Calculations on AlV2N (P63/mmc, #194) with DFT-PBEsol yield a G of 136 GPa and an elastic modulus (E) of 329 GPa.
Calculations on Ge2TeS (P21/m, #11) with DFT-r2SCAN yield a G of 17 GPa and an elastic modulus (E) of 40 GPa.
Calculations on PtMnSO6 (P-31c, #163) with r²SCAN+U yield a G of 76 GPa and an elastic modulus (E) of 195 GPa.
Calculations on Gd3WO9B (P63, #173) with DFT-r2SCAN yield a G of 63 GPa and an elastic modulus (E) of 162 GPa.
With DFT-r2SCAN, we obtain for GaMg4Na (Pmma, #51) a G of 19 GPa and an elastic modulus (E) of 48 GPa.
With r²SCAN+rVV10, we obtain for CuCaN (P4/mmm, #123) a G of 57 GPa and an elastic modulus (E) of 144 GPa.
Calculations on Fe2P2O7 (P21/c, #14) with r²SCAN+U yield a G of 47 GPa and an elastic modulus (E) of 125 GPa.
Calculations on Nd2Co3Al9 (Cmcm) with DFT-PBEsol yield a G of 76 GPa and an elastic modulus (E) of 187 GPa.
With DFT-PBEsol, we obtain for Hg5Pb (Pmmn) a G of 4 GPa and an elastic modulus (E) of 11 GPa.
With r²SCAN+rVV10, we obtain for TaAg3Te4 (P-43m, #215) a G of 11 GPa and an elastic modulus (E) of 27 GPa.
With DFT-r2SCAN, we obtain for Lu4Hf3O12 (P-1) a G of 83 GPa and an elastic modulus (E) of 217 GPa.
Calculations on ZrHf3O (Cm, #8) with DFT-r2SCAN yield a G of 64 GPa and an elastic modulus (E) of 166 GPa.
With DFT-r2SCAN, we obtain for NiCo5 (P-62m, #189) a G of 88 GPa and an elastic modulus (E) of 235 GPa.
With r²SCAN+U, we obtain for Na4Fe(P3O9)2·2H2O (P-1, #2) a G of 13 GPa and an elastic modulus (E) of 34 GPa.
With DFT-r2SCAN, we obtain for SnTl3Zr12 (Im-3m, #229) a G of 52 GPa and an elastic modulus (E) of 134 GPa.
Calculations on InGeTe3 (R-3, #148) with r²SCAN+rVV10 yield a G of 15 GPa and an elastic modulus (E) of 38 GPa.
With DFT-r2SCAN, we obtain for Ti3ON (C2/m) a G of 99 GPa and an elastic modulus (E) of 255 GPa.
With DFT-r2SCAN, we obtain for Cu2NiSc (R-3m, #166) a G of 52 GPa and an elastic modulus (E) of 138 GPa.
With DFT-r2SCAN, we obtain for W2Si (I4/mcm, #140) a G of 145 GPa and an elastic modulus (E) of 375 GPa.
With r²SCAN+U, we obtain for Gd2CuO4 (I4/mmm) a G of 70 GPa and an elastic modulus (E) of 182 GPa.
Calculations on Cs2Ce2Se5 (Cmce) with r²SCAN+rVV10 yield a G of 16 GPa and an elastic modulus (E) of 42 GPa.
Calculations on PtSeS (P3m1, #156) with DFT-r2SCAN yield a G of 22 GPa and an elastic modulus (E) of 54 GPa.
Calculations on PbCaBa (Pnma, #62) with DFT-r2SCAN yield a G of 19 GPa and an elastic modulus (E) of 46 GPa.
Calculations on Zn4SeS3 (Pmn21, #31) with DFT-r2SCAN yield a G of 34 GPa and an elastic modulus (E) of 88 GPa.
With DFT-r2SCAN, we obtain for ScRh3Ge2 (P63/mmc) a G of 69 GPa and an elastic modulus (E) of 184 GPa.
Calculations on BiO2 (C2/c, #15) with DFT-r2SCAN yield a G of 46 GPa and an elastic modulus (E) of 115 GPa.
Calculations on BiIn2As (I-42d, #122) with r²SCAN+rVV10 yield a G of 22 GPa and an elastic modulus (E) of 57 GPa.
With r²SCAN+rVV10, we obtain for In2Zn3Te6 (C2, #5) a G of 20 GPa and an elastic modulus (E) of 51 GPa.
Calculations on Y4MnTe7 (Cm) with DFT-r2SCAN yield a G of 24 GPa and an elastic modulus (E) of 61 GPa.
Calculations on Ni4GaGe3 (Pmc21) with r²SCAN+rVV10 yield a G of 72 GPa and an elastic modulus (E) of 187 GPa.
Calculations on Al4Fe2O9 (P-3c1, #165) with r²SCAN+U yield a G of 132 GPa and an elastic modulus (E) of 334 GPa.
Calculations on Ti3N2 (R-3c, #167) with DFT-r2SCAN yield a G of 143 GPa and an elastic modulus (E) of 358 GPa.